DFT results

Calculations on MgMoN2 [P6_3/mmc] with PBEsol yield a softest optical mode frequency at q = 0 (negative if unstable) of 122.5 cm^-1, a lattice thermal conductivity (κxx + κyy + κzz)/3 at 300 K of 54.43 W/m·K, a phonon thermal conductivity perpendicular to the c-axis at 300 K of 67.24 W/m·K, a c-axis κ_lat at 300 K of 28.81 W/m·K and an average κL at 300 K (isotopically pure) of 66.62 W/m·K.
Calculations on TiS3 [Cmcm] (biaxially strained by +1.5% in the (010) plane) with PET-MAD-S 1.6+D3(BJ) (machine-learned potential) yield a softest optical mode frequency at q = 0 (negative if unstable) of 69.48 cm^-1.
Calculations on Ta2Cu [I4/mmm] (on the lattice of Ta2Pt) with HSE12s yield a softest optical mode frequency at q = 0 (negative if unstable) of 90.44 cm^-1.
With HSE06, we obtain for In2AlN2Sb [P3m1] a softest optical mode frequency at q = 0 (negative if unstable) of 30.03 cm^-1.
Calculations on KLi2F3 [Immm] (+1.6% biaxial strain in the (010) plane, other dimensions held) with HISS yield a softest optical mode frequency at q = 0 (negative if unstable) of 120.3 cm^-1.
With PET-OMAD-S (machine-learned potential), we obtain for Sc2TeSe [P-6m2] a softest optical mode frequency at q = 0 (negative if unstable) of 130.6 cm^-1.
Calculations on NiAuPb2 [P-3m1] (biaxially strained by -3.6% in the (10-10) plane) with PET-MAD-S 1.6 (machine-learned potential) yield a softest optical mode frequency at q = 0 (negative if unstable) of 71.11 cm^-1.
Calculations on In3AlAs4 [R3m] (+2.4% [11-20] uniaxial strain) with r2SCAN yield a softest optical mode frequency at q = 0 (negative if unstable) of 37.86 cm^-1.
With HSE06, we obtain for ZrNbMoIr [F-43m] a softest optical mode frequency at q = 0 (negative if unstable) of 170.3 cm^-1.
With GFN1-xTB (tight binding), we obtain for WZ InAs (+0.8% [0001] uniaxial strain) a softest optical mode frequency at q = 0 (negative if unstable) of 16.39 cm^-1.
With r2SCAN, we obtain for BaSbO3 [R-3] (at the lattice parameters of BaBiO3) a softest optical mode frequency at q = 0 (negative if unstable) of -63.74 cm^-1.
Calculations on Hg2SeTe [Pmc2_1] with PBEsol (remark: metallic, and in good metals electrons carry most of the heat; the lattice part leaves out scattering by electrons, so may be too high) yield a softest optical mode frequency at q = 0 (negative if unstable) of 15.63 cm^-1, a lattice thermal conductivity (κxx + κyy + κzz)/3 at 300 K of 0.714 W/m·K and an average κL at 300 K (isotopically pure) of 0.715 W/m·K.
With PBEsol, we obtain for Al2SSe2 [Cc] (-1% biaxial strain in the (010) plane) a softest optical mode frequency at q = 0 (negative if unstable) of 66.62 cm^-1, a mean clamped-ion dielectric constant of 5.889 and a long-wavelength refractive index n∞ averaged over polarisation directions of 2.427.
Calculations on K2LiIrBr6 [P-3m1] with PBEsol yield a softest optical mode frequency at q = 0 (negative if unstable) of -27.00 cm^-1, a mean clamped-ion dielectric constant of 3.562, a long-wavelength refractive index n∞ averaged over polarisation directions of 1.887 and a refractive index difference ne − no of -0.032.
With HSE06, we obtain for Mg2Zn3S4Te [R3m] a softest optical mode frequency at q = 0 (negative if unstable) of 30.89 cm^-1.
With PET-MAD-S 1.6 (machine-learned potential), we obtain for La6As2SbBi3 [C2/m] (pressure: 3 GPa) a softest optical mode frequency at q = 0 (negative if unstable) of 44.80 cm^-1.
With PET-OMat-S (machine-learned potential), we obtain for CdHg2ZnTe4 [P-4m2] (biaxially strained by -1% in the (110) plane) a softest optical mode frequency at q = 0 (negative if unstable) of 23.60 cm^-1.
Calculations on BeAg2TiSe4 [I-4] with PBEsol yield a softest optical mode frequency at q = 0 (negative if unstable) of 28.91 cm^-1, a mean clamped-ion dielectric constant of 10.43 and a long-wavelength refractive index n∞ averaged over polarisation directions of 3.229.
Calculations on MgTaCo2 [P4/mmm] (+0.8% biaxial strain in the (001) plane) with r2SCAN yield a softest optical mode frequency at q = 0 (negative if unstable) of 149.4 cm^-1.
Calculations on Au3Ag2 [C2/m] (biaxially strained by -1.2% in the (001) plane) with SevenNet-l3i5 (machine-learned potential) yield a softest optical mode frequency at q = 0 (negative if unstable) of 52.94 cm^-1.
With PET-OMat-S (machine-learned potential), we obtain for YCuOTe [P4/nmm] (pressure: 5 GPa) a softest optical mode frequency at q = 0 (negative if unstable) of 66.15 cm^-1.
With PBEsol, we obtain for Sn3HgSeTe3 [Amm2] a softest optical mode frequency at q = 0 (negative if unstable) of 25.57 cm^-1.
Calculations on Ti4RhPd [P4/mmm] with MACE-MPA-0 (machine-learned potential) yield a softest optical mode frequency at q = 0 (negative if unstable) of 97.17 cm^-1.
Calculations on YAl2InO6 [R-3] with r2SCAN yield a softest optical mode frequency at q = 0 (negative if unstable) of 98.18 cm^-1, a mean clamped-ion dielectric constant of 3.389, a long-wavelength refractive index n∞ averaged over polarisation directions of 1.841 and a refractive index difference ne − no of 0.003.